formula & symmetry & theory & result & experiment \\
\hline
Sr$_2$LaOsO$_6$ & P$\bar{1}$ & r2SCAN meta-GGA & magnetic moment per atom 0.00 Bohr magnetons per atom & - \\
RbYSe2 & R-3m & r²SCAN+rVV10 & atomic volume 30.2 Å³ per atom & - \\
Ca2MnAs2 & Cmc21 & r2SCAN meta-GGA & E$_f$ -1.17 eV atom⁻¹ & - \\
Ti$_2$AgZn & I4/mmm & r2SCAN meta-GGA & theoretical band gap 0.00 eV & - \\
NbRhGe & Pnma & r2SCAN meta-GGA & G-modulus 98.7 GPa; tensile modulus 258 GPa & - \\
Cs$_2$Ca$_3$Br$_8$ & R$\bar{3}$m & r2SCAN meta-GGA & E$_f$ -2.18 eV atom⁻¹ & - \\
RhSCl & P6$_3$mc & r²SCAN+rVV10 & density ρ 4.96 g/cm³; energy relative to competing phases -14 meV atom⁻¹; crystal binding energy relative to isolated atoms 4.19 eV atom⁻¹ & - \\
Mn$_2$NBr & R$\bar{3}$m & r²SCAN+rVV10 & maximum atomic magnetic moment μ$_{max}$ 3.87 Bohr magnetons; net magnetization 0.00 T; energy of the lowest non-ferromagnetic order relative to the ferromagnetic state -404.9 meV per magnetic atom & - \\
rorisite (CaClF) & P4/nmm & DFT (PBE) & E$_f$ -3.17 eV atom⁻¹ & - \\
LuCu$_5$S$_4$ & C2/c & r2SCAN meta-GGA & magnetic moment per atom 0.00 Bohr magnetons per atom & - \\
LuPaO$_4$ & Pmmn & r2SCAN meta-GGA & density ρ 10.28 g/cm³; energy relative to competing phases 19 meV atom⁻¹; crystal binding energy relative to isolated atoms 7.60 eV atom⁻¹ & - \\
YSc3O6 & P63/m & DFT (PBE) & atomic volume 13.1 Å³ per atom & - \\
ordered Sn$_{0.5}$Ge$_{0.5}$Se & R3m & DFT (PBE) & magnetic moment per atom 0.00 Bohr magnetons per atom & - \\
silver sulphide & R$\bar{3}$m & r²SCAN+D4 & theoretical band gap 1.46 eV & Ag2S (P21/c): band gap 1.1 eV (approximate value) \\
Nb$_4$TcRu$_3$ & Im$\bar{3}$m & DFT (PBE) & density ρ 10.02 g/cm³; crystal binding energy relative to isolated atoms 7.11 eV atom⁻¹; Fermi-level density of states 1.22 per eV per atom & - \\
W$_2$Fe$_3$Ni & P6$_3$/mmc & DFT (PBE) & E$_f$ -0.03 eV atom⁻¹ & - \\